Computed values

Compound; Symmetry; Method; Remark; Result
C6H10O2S; Pnma; r²SCAN+rVV10 shifted to the HSE06 gap; -; "index of refraction for a-polarized light (589 nm) 1.69; refractive index for 589 nm light polarised parallel to the b-axis 1.62; n_c(589 nm) 1.71"
C28H18Eu2N4O16S2; P-1; r²SCAN+rVV10; -; "shear modulus 12.3 GPa; elastic modulus (E) 32.2 GPa; Poisson's ratio σ 0.31; density ρ 2.46 g cm⁻³; bulk modulus −V(∂P/∂V) 22.8 GPa; universal anisotropy index A^U 4.9"
Ta3Se2; Aem2; r²SCAN+rVV10; -; "pressure coefficient of the band gap dE_g/dP -2.7 meV/GPa; theoretical ∂E_g/∂(ln V) 0.25 eV; theoretical volume deformation potential of the minimum direct band gap 0.25 eV; bulk modulus −V(∂P/∂V) 92.5 GPa"
Y4Mg3Al; R-3m; DFT (r2SCAN); -; "C11 106 GPa; C12 27.9 GPa; C13 14.0 GPa; C33 123 GPa; C44 28.7 GPa; C14 -17.5 GPa"
GaMo3Ti4; Pmmm; DFT (r2SCAN); -; "number of electrons in occupied 4p states per Ga atom 2.6; Ga 4p-band center vs. E_F (occupied states) -2.52 eV"
SnGa3Ni2La2; Cmmm; DFT (r2SCAN); -; "unscreened plasma energy of the conduction electrons 4.09 eV; lowest of the three principal unscreened plasma energies 1.69 eV; energy of the lowest plasmon mode 12.95 eV; LSPR quality factor −ε′/ε″ (λ = 633 nm) 0.07; solar energy absorption of an opaque layer 45 %; T_lum (film thickness 10 nm) 33 %"
Pt2HfScCa; I-4m2; DFT (r2SCAN); -; "imaginary part of the interband dielectric function at 0.5 eV 60; imaginary part of the interband dielectric function at 0.75 eV 36; imaginary part of the interband dielectric function at 1 eV 21; imaginary part of the interband dielectric function at 1.25 eV 14; imaginary part of the interband dielectric function at 1.5 eV 15; imaginary part of the interband dielectric function at 2 eV 12"
La3Ru2Cu2Ge4; Immm; DFT (r2SCAN); -; "PDOS(E_F) of lanthanum 5d orbitals per eV per atom of La 0.76; PDOS(E_F) of lanthanum 4f orbitals per eV per atom of La 0.053; PDOS(E_F) of ruthenium 4d orbitals per eV per atom of Ru 0.47; PDOS(E_F) of copper 3d orbitals per eV per atom of Cu 0.081; PDOS(E_F) of germanium 4s orbitals per eV per atom of Ge 0.017; PDOS(E_F) of germanium 4p orbitals per eV per atom of Ge 0.21"
Pa3NaK4Se8; R-3m; r²SCAN+rVV10; -; "shortest Pa–Se bond length 2.88 Å; shortest Na–Se bond length 3.00 Å; shortest K–Se bond length 3.22 Å"
MgPt3O8; R-3m; r²SCAN+rVV10; -; incompressibility 84 GPa
Al4AgCu3Ca2; P-4m2; DFT (r2SCAN); metallic, and in good metals electrons carry most of the heat; "bulk modulus divided by modulus of rigidity 2.61; P-wave velocity V_P 5.12 km s⁻¹; shear wave velocity 2.58 km s⁻¹; average sound velocity 2.89 km s⁻¹; Debye temperature 326 K; κ_ph,min 0.82 W/m·K"
tellurohauchecornite (Ni9BiTeS8); -; DFT (r2SCAN); -; incompressibility 95 GPa
Pd3K2Te4; Fmmm; hybrid DFT (HSE06); -; theoretical bandgap 0.60 eV
K3TcO2C4N4; P-1; DFT (r2SCAN); -; "electric field gradient V_zz at Tc -11.1 ×10²¹ V/m²; (V_xx − V_yy)/V_zz at the Tc site 0.12; Tc quadrupolar coupling constant C_Q (absolute value) 34.6 MHz; highest pure quadrupole resonance frequency of technetium 5.77 MHz; electric field gradient V_zz at O -7.40 ×10²¹ V/m²; (V_xx − V_yy)/V_zz at the O site 0.03"
Hf6GeBi2; P-62m; DFT (r2SCAN); -; "σ_abs/V for a small spherical nanoparticle in water at λ = 400–700 nm 16 μm²/μm³; σ_abs/V for a small spherical nanoparticle in water at λ = 700–1350 nm 3.7 μm²/μm³"
Cu2PdY3; Cmmm; DFT (r2SCAN); metallic, and in good metals electrons carry most of the heat; "bulk modulus divided by modulus of rigidity 2.35; P-wave velocity V_P 4.39 km s⁻¹; shear wave velocity 2.29 km s⁻¹; average sound velocity 2.56 km s⁻¹; Debye temperature 276 K; κ_ph,min 0.66 W/m·K"